Computed values

HSE06 predicts that Hf0.75Zr0.25O2:Al (Pca2₁, 12.5% cation-site substitution, 3.12% of O sites vacant for charge balance) (fully relaxed, single Hf21Zr7Al4O62 SQS) (remark: not checked against measurements) has a mean optical permittivity of 4.26. harmonic transition-state theory on RPBE//rev-vdW-DF2 gives NH3_ads + Cl_ads → NH2_ads + HCl_ads over PtSi(011) with Si termination (cell axes b < a < c) a log10 of the forward rate constant in s⁻¹ (200 °C, per site at unit coverages) of 2.0, a log10 of the forward rate constant in s⁻¹ (300 °C, per site at unit coverages) of 4.2, a log10 of the forward rate constant in s⁻¹ (400 °C, per site at unit coverages) of 5.8 and a log10 of the backward rate constant in s⁻¹ (300 °C, per site at unit coverages) of 12.4.